{"compound": "gaseous H2NO", "system": "name: aminoxyl radical", "method": "binary-encounter-Bethe (BEB) theory on Hartree-Fock orbitals with an ωB97M-V threshold", "remark": "this method missed its lab check", "peak electron-impact total ionization cross section (TICS) [Å²]": 3.92}
{"compound": "wurtzite GaN", "space_group": "#186", "system": "complex of a Fe substitutional on Ga and a B substitutional on Ga (Fe(Ga)–B(Ga)), charge 0, spin 5/2, about C1 symmetry, nucleus: Ga with 4 N at 1.94 to 1.95 Å, 3.17 Å from the atom with the most spin", "method": "hybrid DFT (HSE06)", "remark": "the isotropic part lacks core polarization", "isotropic hf interaction constant a of ⁶⁹Ga [MHz]": 6.24, "anisotropic part (A∥ − a_iso)/2 of the ⁶⁹Ga hyperfine interaction [MHz]": 1.04}
{"compound": "amorphous indium gallium zinc oxide with an atomic ratio of In:Ga:Zn = 1:2:1", "system": "H atom (neighbours Zn at 1.64 Å (which has 4 O), In at 2.00 Å (4 O); nearest O at 2.63 and 2.73 Å) at an O vacancy holding one H (charge -1; as H on metal; the missing O was bonded to 1 In, 1 Ga and 1 Zn; nearest metals Ga at 1.6 Å, Zn at 1.7 Å, In at 2.5 Å, Zn at 3.2 Å and Ga at 3.2 Å)", "method": "LAK on r²SCAN geometries", "remark": "such values missed their lab check, which had only other elements; a learned potential made the glass; metals trap two of the electrons, and in HSE06 such forms are almost never as stable as charge +1", "²H quadrupole coupling constant C_Q [MHz]": 0.049, "quadrupolar asymmetry parameter ηQ": 0.63}
{"compound": "oxygen interstitial near the heterointerface of an amorphous Al2O3 film on amorphous In3GaZn2O8", "system": "1.5 Å into a-Al2O3 from interface 2, q = +2: 2 O neighbors, q = -2: 2 Al + 1 Ga neighbors, EF = E_VBM(a-In3GaZn2O8), O2 molecule reference", "method": "hybrid DFT (HSE06)", "remark": "one site in one model; the defect moves or rebonds away from this site; its depth differs with its charge; not checked against measurements", "ΔHf (q = -2) [eV]": 3.63}
{"compound": "diffusion of the pair of substitutional P and a vacancy on Al sites along the Σ5 (310)[001] symmetric tilt grain boundary in CsCl-type RhAl", "method": "DFT (r2SCAN)", "remark": "not checked against measurements; a path might leave an antisite behind", "barrier height for diffusive migration along [1-30] [eV]": 3.66, "minimum migration barrier over directions, relative to the bulk value [eV]": -0.81, "migration barrier in the easiest direction minus the bulk's, plus the segregation energy [eV]": -2.31}
{"compound": "exchange reaction RhCl(CO)2(g) + BBr3(g) → RhBr(CO)2(g) + BBr2Cl(g)", "method": "ωB97X-D3(BJ)", "d(Rh-Cl) for the reacting bond of reactant 1 [Å]": 2.24, "Mayer bond order of the reacting Rh-Cl bond in the first reactant": 0.84, "Hirshfeld stockholder charge of the first reactant's rhodium atom [e]": 0.27, "second reactant's reacting B–Br bond length [Å]": 1.89, "MBO(B–Br) for the reacting bond in the second reactant": 1.38, "net atomic charge of B in the second reactant from Hirshfeld analysis [e]": 0.09}
{"compound": "3C-SiC", "space_group": "F-43m", "system": "Pt on Si's site, net spin 0 μB at charge +2 and 1 μB at charge +1", "method": "DFT (r2SCAN)", "remark": "the same atoms are lower as another defect; the carrier changes its orbital on the way; such barriers missed their lab check, and real ones can be far lower", "Marcus barrier for conduction-band electron capture by the +2 charge state [eV]": 1.05, "Eb,p (classical, CC diagram, q = +1 before capture) [eV]": 0.04, "Eb (Marcus), hole capture, q = +1 [eV]": 0.03}
{"compound": "third transition state in the aqueous cleavage of the Si-Si bond of Si(OH)3-SiH2SiH3 (a cluster model of silicon) by water", "system": "3 further explicit waters, in pure water, associative path; at this point: 2 H transfers", "method": "ωB97M-V/SMD//B3LYP-D4", "IAO atomic charge at the Si centre [e]": 1.94, "q_IAO(leaving Si) [e]": -0.19}
{"compound": "Hf-doped Zn2SnO4 (P4122) with 3.12% of the Zn sites substituted (7.7×10²⁰ cm⁻³)", "system": "ordered array of neutral impurities, 6 nearest-neighbor O, pure host's r2SCAN lattice, spin-orbit coupling neglected", "method": "DFT (r2SCAN)", "remark": "not checked against measurements", "EF relative to the CB edge (undoped host, equal number of excess electrons, jellium countercharge) [eV]": 1.388}
{"compound": "clean Ru(0001)", "system": "loss peak (mostly the antisymmetric C-H stretch of CH3 bonded to C) in the infrared difference spectrum (after less before, reacting groups only, field normal to the surface, 20 cm-1 line width) of the step Et* → CH2=CH2* + H* (earlier: Et is adsorbed alone), supercell cross-section 1.0 nm²", "method": "r²SCAN+rVV10", "remark": "such values missed their lab check in r2SCAN+rVV10; the product may have lower forms", "harm. freq. [cm⁻¹]": 3072}
{"compound": "metal-ferroelectric-metal stack of (111)-oriented Pca2_1 Hf0.5Zr0.5O2 and Ir(111) electrodes at zero bias", "system": "6 cation planes thick, ordered alloy, fcc Ir strained to fit the film, abrupt single-domain model, polarization counted from cubic fluorite, with 1 O removed for each outermost cation at its top interface, polarized toward the top interface", "method": "RPBE on r²SCAN+rVV10 geometries", "remark": "not checked against measurements", "internal electric field along the film normal (positive along the polarization) [MV/cm]": -3.8}
{"compound": "V_O in amorphous In-Ti-O (In:Ti = 5:1 at. ratio)", "system": "site-averaged value", "method": "hybrid DFT (HSE06)", "remark": "a learned potential made the glass; not checked against measurements; the RPA puts such levels lower in energy; single trapped electrons weren't searched, and may be lower in hybrids; leaves out sites that trap nothing, so probably too deep for the whole film; some of its traps are shallow in r2SCAN, and may ionise in a larger cell", "(0/2+) defect level below the bottom of the conduction band [eV]": -0.41, "CTL (+2/0) depth from the CBM, including any downhill hop at each charge [eV]": -0.51, "Ec − Et(+2/0), both charges kept at one site [eV]": 0.04}